Computed values

In-Zn-O in the amorphous phase (In:Zn at. ratio 2:1), O atom (bonded to 4 In; 2.93 Å from the defect) at an O vacancy (charge +2; the missing O was bonded to 1 In and 3 Zn; nearest metals Zn at 1.8 Å, Zn at 2.0 Å, In at 2.7 Å, Zn at 2.7 Å and In at 3.3 Å); HSE06 on r2SCAN geometries (remark: such values missed their lab check; a learned potential made the glass); quadrupole coupling C_Q of ¹⁷O 2.02 MHz